With HSE, we obtain for PtGeSe (Pca21) a calculated Eg of 0.86 eV.

With HSE, we obtain for Ba4PtO6 (R-3c) a calculated Eg of 3.39 eV.

Calculations on Cu2ZnSnTe2Se2 (C2) with HSE yield a calculated Eg of 0.67 eV.

With HSE06 with spin-orbit coupling, we obtain for As2SO6 (P21212) a calculated Eg of 5.75 eV.